{"formula": "monoclinic MoTaSe4", "sg": "Cm, no. 8", "case": "two-dimensional crystal, 2 layers", "xc": "DFT (LDA)", "work function [eV]": 5.8}
{"formula": "orthorhombic WCoP", "sg": "Pnma, no. 62", "case": "(010) surface plane, 7.5 Å film", "xc": "DFT (PBE)", "work function [eV]": 4.8}